PBE+rVV10L gives Sr3Cd2InAl6Sb3 (space group P31m) a DOS within ~0.4 eV of EF of 0.326 states/eV per atom.
DFT (PBE) predicts that the (100) surface of Ag2CuSn (space group Pmmn) (9.4 Å film) has an E_vac − EF of 4.5 eV.
SCAN gives a neutral C-on-Si antisite (3-fold site) in Ge5Si2C5 (space group Pm) (24-atom cell) a DOS within ~0.4 eV of EF of 0.121 states/eV per atom.
LAK predicts that Na8TiSiO8 (space group P1) has a conduction-band effective mass of 0.53 m₀.
r2SCAN meta-GGA predicts that a S_O center (3-fold site) in polar orthorhombic ZrO2 (1 in every 16 substituted) has a computed max. energy gap near EF of 3.392 eV and a computed gap between the highest occupied and lowest unoccupied levels of 3.392 eV. When ZrO2 (phase not stated) is measured, the band gap is 5.8 eV (gate oxide).
DFT (PBEsol) predicts that MgCN2 (space group C2/m) (remark: doubtful) has a conduction-band effective mass of 0.94 m₀.
DFT-LDA predicts that the (11-20) surface of NiZnGaBi (space group P3m1) (6.1 Å film) has a DOS within ~0.2 eV of EF of 0.553 states/eV per atom.
GFN1-xTB (tight binding) gives B3P2N (space group Cmc21) a mean atomic volume of 10 Å3/atom.
vdW-DF-cx gives HfZr2Ti3H6 (space group Pm) a ΔHf of -0.4 eV per atom.
r2SCAN meta-GGA gives NaFeO2 (space group R-3m) a magnetic moment per atom of 1.2 μ_B/atom.
revPBE predicts that the (11-20) surface of Al2PAs (space group R3m) (7.9 Å thin film) has an EA of 4.2 eV.
PW91 gives F substituting for O (site 2 of 6) in Hf2ZrTiO8 (space group Pmm2) (1 in 16) a total magnetization of the cell of 1 μB and a maximum site-projected spin moment of 0.722 μB.
PBE+U predicts that F substituting for O in 2H-CuGaO2 (space group P63/mmc) (25% F) (remark: doubtful) has a total magnetization of the cell of 0.131 μB and a maximum site-projected spin moment of 0.042 μB.
DFT (PBE) predicts that a neutral Ge-on-Pt antisite in PtNiGeSi (space group P21/m) (32-atom cell) has an average outward displacement of the defect's nearest neighbors of 0.044 angstrom and a displacement d_max of the most displaced host atom of 0.351 angstrom.
DFT-LDA predicts that the (100) surface of CoPd3Ni2 (space group C2/m) (6.4 Å film) has a surface formation energy of 1.9 J m⁻².
DFT (PBE) gives a thin (110)-oriented layer of CoSi (roughly 10 Å in thickness, outermost Co sites occupied by Ni) a ⟨dNN⟩ of 2.385 angstrom, a thickness between the outermost atoms of 8.075 angstrom and a nearest-neighbor distance between a substituted site and the rest of the film of 2.363 angstrom.